At the r2SCAN+rVV10 level, CsRhTe2 (cesium rhodium telluride) (#166) shows an in-plane (ab) hole effective mass of 1.1 mₑ and a hole effective mass along the c axis of 0.94 mₑ. According to r²SCAN, Hf2Ga3 (Fdd2) has a plasma frequency ωp of 3.53 eV, an rms band velocity at the Fermi level of 4.51 ×10⁵ m/s, an electrical resistivity times electron MFP of 19.1 ×10⁻¹⁶ Ω m², a plasma frequency along the direction where it is lowest of 2.88 eV, a largest principal plasma frequency of 4.31 eV and a resistivity scaling figure of merit ρλ for the best axis of 13.4 ×10⁻¹⁶ Ω m². According to r²SCAN, YCoCuSi2 (yttrium cobalt copper silicide) (#119) has an EFG Vzz (Cu) of -0.88 ×10²¹ V/m², an EFG asymmetry parameter η at the Cu site of 0.00, an absolute value of eQV_zz/h at the copper nucleus of 4.70 MHz, a highest nuclear quadrupole resonance frequency of copper of 2.35 MHz, an EFG Vzz (Si) of 1.39 ×10²¹ V/m² and an EFG asymmetry parameter η at the Si site of 0.69. At the r²SCAN level, antiperovskite InHo3N shows a stiffness coefficient c11 of 202 GPa, a stiffness coefficient c12 of 45.6 GPa and a stiffness coefficient c44 of 70.9 GPa.